Calculated properties

r2SCAN+rVV10 gives a free-standing (001) film of 8 cation layers cut from monoclinic (P21/c) Hf0.5Zr0.5O2 (Hf and Zr in alternate planes, with 2 H2O taken up on each face per 27 Å² cell) (remark: this method missed its lab check) a surface energy (mean of both faces, relative to the crystal and free H2O at 0 K) of 0.0 J/m2 and an energy change from the bare film (per H2O taken up, negative if favorable) of -1.641 eV.

RPBE//r2SCAN+rVV10 gives the reaction SiH2CH3* + H* → SiH2* + CH4(g) (elimination from an adsorbed fragment; the group's CH3 leaves with the other site's H) at neighbouring atoms of two dimers in one row (Si-SiH2CH3 and Si-H) on Si(001)-(2×1):H surface, apart from the reacting sites (2.36 nm² simulation cell) (remark: not checked against measurements) an activation barrier of 2.93 eV.

PBE0-D3(BJ)/SMD//B3LYP-D4 predicts that rupture of the silicon–oxygen bond of the low-k organosilicate model compound Si(CH3)3-OSiH3 by the H2PO4⁻ anion in an aqueous medium (reactants plus 3 explicit H2O, etchant conc. 1 M, direct non-adduct route) (remark: this method missed its lab check; the change with temperature is unreliable) has a log10 of the Eyring rate per bond in s⁻¹ (80 °C, 1 mol/L of etchant) of -6.4 and a log10 of the Eyring rate per bond in s⁻¹ (160 °C, 1 mol/L of etchant) of -4.6.

ωB97M-V//r2SCAN+rVV10 gives the reaction ZnCl2* + NMe3(g) → ZnCl2(NMe3)* at a top Zn atom (originally bonded to 3 O) on pristine wurtzite ZnO(10-10) (in-plane supercell area: 1.34 nm2) (remark: not checked against measurements; a state may be metastable) a reaction energy of the ligand's uptake of -1.27 eV.